Calculated properties

reaction Co(tmeda)Cl2* → Co(tmeda)Cl* + Cl* on Co/Si-terminated CoSi(100) precovered with 3.8 I per nm², 1.56 nm² cell, tmeda: tetramethylethylenediamine; rev-vdW-DF2 (remark: the search may have missed a lower arrangement of the layer); stretched Co-Cl bond length in the TS geometry (bond breaking): 3.18 Å; imaginary frequency of the transition state (magnitude, rigid slab): 74 1/cm; net Bader charge of the adsorbate at the transition state: -0.21 e; zero-point vibrational energy correction to the forward reaction barrier: 0.00 eV